Within DFT (r2SCAN), C4NTi3Zr2 (Immm) is found to have an enthalpy of formation of -1.2 eV/atom. Within hybrid DFT (HSE06), the (001) surface of VGa2Al8 (P-1) (20.8 Å film) is found to have an E_vac − E_F of 4.3 eV. Within DFT (PBEsol), a Pb_Mg center (7-fold site) in Mg4PdZn2 (R-3m) (site fraction 1/16) is found to have an average DOS within approximately ±0.4 eV of the Fermi level of 0.332 states/eV per atom. KMo2Rb5Se8 (P-42m) was studied in MACE-MPA-0 (machine-learned potential), where its average volume per atom equals 36 Å³ per atom. Ge2Mn9Si (P-3m1) was studied in hybrid DFT (HSE06) (remark: doubtful: the cell isn't fully relaxed), where its average DOS within approximately ±0.4 eV of the Fermi level equals 0.540 states/eV per atom, its spin polarization near the Fermi level equals -53.71 %, its largest local spin magnetic moment μ_spin equals 4.324 Bohr magnetons and its mixing energy relative to Mn3Ge and Mn3Si in the Pm-3m structure equals 3.815 meV atom⁻¹. CuNiRu2 (P4/mmm) was studied in MS-B86bl, where its average DOS within approximately ±0.4 eV of the Fermi level equals 1.147 states/eV per atom. Within PET-OMat-S (machine-learned potential), a neutral Rh vacancy (site 1 of 5) in MoFeRh14 (P4/mmm) (32-atom cell, from the pure elements) is found to have an E_form of 1.6 eV. Within DFT (PBEsol), Co5MoRuW (Amm2) is found to have an average DOS within approximately ±0.4 eV of the Fermi level of 0.911 states/eV per atom.